Simulation summary

HSEsol gives Sr<sub>2</sub>AsI in R-3m a V/N of 35 Å^3/atom.